Simulation summary

Crystal  Space group  Case  Functional  Remark  Result
Ca3AuIn3Si2  P-62m  -  optB86b-vdW  -  density of states within about 0.4 eV of the Fermi level 0.242 states/eV per atom
B1 SrS  -  neutral H_i center, 32-atom cell  evGW0@r²SCAN  -  computed gap between filled and empty levels 2.088 eV
LiPoO2Br  P2_1/m  -  r²SCAN+D3(BJ)-ATM  -  volume 18.4 Å³/atom
LaIrRhSb2  P4/nmm  neutral V_Sb center (4-fold site), 30-atom cell  DFT-r2SCAN  -  mean outward shift of the defect site's first shell of neighbours 0.028 Å; largest shift of a host atom 0.123 Å
La2WO6  P2_1/c  neutral V_La center, 36-atom cell  DFT-HSE06  -  mean outward shift of the defect site's first shell of neighbours 0.227 Å; largest shift of a host atom 0.560 Å
L10 AuCu  P4/mmm  Ge_Au center, 6.25% Ge  DFT-HSE06  doubtful: it relaxed to a cell whose proportions differ from the given one's by over 8%  density of states within about 0.4 eV of the Fermi level 0.232 states/eV per atom
Fr2Se  -  (110) film, about 15 Å thick, with Rb for the outermost Fr  DFT-HSE06  -  electron affinity 1.82 eV
Ca2RuAlO6  Fm-3m  -  r²SCAN+D3(BJ)  not the ground state  computed band gap 0.48 eV
HfZrS2Te2  -  Sb substituting for Te in a sheet, 8.33% Sb  r²SCAN+rVV10  doubtful  work function 5.41 eV
LuAuSi  P-6m2  -  DFT-r2SCAN  -  formation energy -0.83 eV/atom
RuRh5Al6  Immm  (001) surface plane, 12.6 Å film  HSE03  -  computed band gap 0.00 eV
RbInP  C2/m  neutral F_i center, 36-atom cell  r²SCAN+D3(BJ)  -  computed widest gap near the Fermi level 1.000 eV; computed gap between filled and empty levels 0.000 eV
Sr4Cu2Al3  C2/m  (110) surface plane, 15.5 Å film  DFT-r2SCAN  -  work function 2.59 eV
Ta3Mo  Imma  (001) surface plane, 9.2 Å film  EAM (force field)  -  surface energy 2.05 J/m2
Mg3Zn2In  P4/mmm  (110) surface plane, 6.9 Å film  DFT-HSE06  doubtful  density of states within about 0.2 eV of the Fermi level 0.285 states/eV per atom
V3Mo2Cr4  P-3m1  (10-10) surface plane, 14.4 Å film  DFT-r2SCAN  -  surface energy 3.48 J/m2
Co4Pd  R-3m  -  SevenNet-l3i5 (machine-learned potential)  -  shear modulus (Hill average) 73.21 GPa; Young's modulus (Hill average) 195.2 GPa; elastic constant C11 327.1 GPa; elastic constant C12 143.4 GPa; elastic constant C13 116.6 GPa; elastic constant C33 350.1 GPa
ZrCl  P-3m1  nanosheet, 1 layer  HSE03  -  density of states within about 0.2 eV of the Fermi level 0.510 states/eV per atom
ordered Ge0.3125Si0.6875  Cm  -  BEEF-vdW  -  computed widest gap near the Fermi level 0.715 eV; computed gap between filled and empty levels 0.715 eV
ZrTi2Nb2N5  I4mm  (110) surface, 8.7 Å film  DFT-HSE06  -  work function 2.44 eV
Ca5Ag4Zn  P4/mmm  (101) surface, 10.7 Å film  DFT (LDA)  -  density of states within about 0.2 eV of the Fermi level 0.689 states/eV per atom
LaFeSi2  Cmcm  Ge_Si center (5-fold site), 1 in 16  DFT-PBEsol  -  substitution energy 0.48 eV
PbSnSeTe  P2/m  -  DFT-HSE06  -  computed gap between filled and empty levels 0.147 eV
HfTiCo2Cu2Al2  P-4m2  neutral V_Hf center, 32-atom cell, from the pure elements  DFT-r2SCAN  doubtful: the cells may be in different spin or electronic states, so their differences needn't come from the stated change  formation energy 1.08 eV